First-principles data

PET-OMAD-S (machine-learned potential) predicts that Tl2PdSe2 (thallium palladium selenide) (Immm) has a ΔH_f of -0.34 eV/atom. PET-MAD-S 1.6 (machine-learned potential) predicts that VC (vanadium carbide) (P6_3/mmc) (started as wurtzite) has a ΔH_f of -0.53 eV/atom. In experiments on VC (NaCl type, Fm-3m), the formation enthalpy is -101.9 kJ/mol. vdW-DF predicts that intermetallic BaAgInGa2 (Imm2) (remark: doubtful: it includes the strain energy of another functional's geometry) has a ΔH_f of -0.37 eV/atom. SevenNet-l3i5 (machine-learned potential) predicts that LaSiNbO6 (P-31c) has a ΔH_f of -2.87 eV/atom. RPA@r2SCAN gives Na2NiO3 (sodium nickel oxide) (C2/m) (remark: doubtful: it includes the strain energy of another functional's geometry) a ΔH_f of -1.34 eV/atom. DFT (PBEsol) predicts that La2ErO4Cl (P4/mmm) (remark: not the ground state; doubtful: the run may have ended in a false, metastable or unconverged electronic or spin state) has a ΔH_f of -3.22 eV/atom. RPA@r2SCAN gives ZrP2O6F2 (P-3m1) a ΔH_f of -2.87 eV/atom. DFT (r2SCAN) predicts that ordered SrSb1.5As0.5P (P1) has a ΔH_f of -0.59 eV/atom. vdW-DF-C09 predicts that CoPtSi2 (Pmc21) has a ΔH_f of -0.66 eV/atom. SOGGA predicts that ordered Sn0.5Si0.125Ge0.375 (Pmm2) has a ΔH_f of 0.09 eV/atom. MACE-MPA-0 (machine-learned potential) predicts that CdMnGe (P4/nmm) has a ΔH_f of 0.04 eV/atom. WC gives intermetallic Fe3AlSn2 (P6/mmm) a ΔH_f of -0.11 eV/atom.